bare Ni(111) substrate, ordered monolayer of the alcohol C4H10O (R-OH → RO* + ½ H2, R = butyl), 1-molecule cell, 3.85 molecules/nm² by optB88-vdW on rev-vdW-DF2 geometries (remark: not checked against measurements; uncertain by about 0.2 μB) → m$_{spin}$(coated FM slab) − m$_{spin}$(uncoated FM slab) 0.2 μB per molecule
bare Co(0001) substrate, ordered monolayer of the alcohol C12H26O (R-OH → RO* + ½ H2, R = dodecyl), 2-molecule cell, 5.44 molecules/nm² by rev-vdW-DF2 (remark: not checked against measurements; uncertain by about 0.2 μB) → m$_{spin}$(coated FM slab) − m$_{spin}$(uncoated FM slab) 0.1 μB per molecule